Calculated properties

sapphire (Al₂O₃), Sn(Al) center, charge 0, spin 1/2, about C3 symmetry, nucleus: Al with 6 O at 1.82 to 1.99 Å, 3.19 Å from the atom with the most spin, mean of 3 alike / PBEsol on HSE06 geometries (remark: this charge is never the stable one; the isotropic part lacks core polarization) / a_iso(²⁷Al) -1.43 MHz / axial part b of the aluminum-27 hyperfine interaction (A∥ = A_iso + 2b) 0.43 MHz